Compound, Space group, Functional, ΔH_f [eV per atom]
monoclinic Pd3Ni2, C2/c, r2SCAN, 0.03
monoclinic LiH3As2O7, C2/m, r2SCAN, -1.37